DFT results

compound, space group, method, remark, energy of mixing from AsS5F and AsSe5F in the P1 structure [meV/atom]
triclinic AsSe4SF, #1, HSE06+D3(BJ), doubtful: the cell and its end members may not have kept one structure, 17.13